Within r2SCAN+D3(BJ)-ATM, B6N5P in #8 is found to have a formation energy of -0.84 eV/atom.